Computed values

r²SCAN predicts that Rb4OsO4 (space group I4/m) has a field gradient Vzz (Rb) of 6.29 ×10²¹ V/m², a field gradient's asymmetry (Rb) of 0.02, a quadrupole coupling size (Rb) of 20.3 MHz, a highest NQR line (Rb) of 10.1 MHz, a field gradient Vzz (O) of -2.22 ×10²¹ V/m² and a field gradient's asymmetry (O) of 0.94.
r²SCAN predicts that MnPd4Sb (space group C2/m) has a resistivity times mean free path along worst axis of 17.7 ×10⁻¹⁶ Ω m².
In experiments on AgF (rock salt (B1), Fm-3m), the formation enthalpy is -204.6 kJ/mol (298.15 K). r²SCAN predicts that B2 AgF has a formation energy of -1.1 eV/atom.
r2SCAN+rVV10 gives CrTeS (space group P3m1) a magnetic moment of 0.8 μB/atom.
r2SCAN shifted to the HSE06 gap predicts that triclinic In2 O6 Zn3 (space group P1, no. 1) has a refractive index at 589 nm (perpendicular to the ab plane) of 2.04, a refractive index at 589 nm (at 7° from a) of 2.08 and a refractive index at 589 nm (at 6° from b) of 2.08.
r2SCAN+rVV10 predicts that monoclinic Ba1 La4 Se5 (space group C2/m, no. 12) has an elastic constant (C44) of 29.4 GPa, an elastic constant (C55) of 43.8 GPa, an elastic constant (C66) of 64.7 GPa, an elastic constant (C15) of -10.5 GPa, an elastic constant (C25) of -21.4 GPa and an elastic constant (C35) of 29.5 GPa.
r²SCAN predicts that tetragonal Al1 Pt2 Si1 Sr1 (space group I-4m2, no. 119) has a states at the Fermi level per eV per atom of its element (Sr 4d) of 0.42, a states at the Fermi level per eV per atom of its element (Pt 5d) of 0.26, a states at the Fermi level per eV per atom of its element (Al 3p) of 0.40 and a states at the Fermi level per eV per atom of its element (Si 3p) of 0.49.
r2SCAN+rVV10 predicts that monoclinic C₅H₈N₁₀ (space group P2₁, no. 4) has an elastic constant (C46) of 3.9 GPa.